Within r2SCAN, Ta substituting for Ag in alpha′-Ag3In [Pm-3m] (1 in 24) is found to have a DOS within ~0.4 eV of EF of 0.296 states/eV per atom.
A Hg dopant on a Zn site in ZnTi2N MAX phase (12.5% Hg) was studied in mBEEF, where its DOS within ~0.4 eV of EF equals 0.494 states/eV per atom.
A neutral vacancy on the Ge sublattice (4-fold site) in Ir4NbLa2Ge3 [P-4m2, tetragonal] (30-atom cell) was studied in HSE06, where its DOS within ~0.4 eV of EF equals 0.490 states/eV per atom.
Within LDA, a Pb dopant on an Ag site in AlAgCo2 [P-6m2, hexagonal] (1 in 9) is found to have a DOS within ~0.4 eV of EF of 1.218 states/eV per atom, a spin polarization ratio near the Fermi energy of -18.29 % and a largest atomic spin magnetic moment of 0.371 μ_B.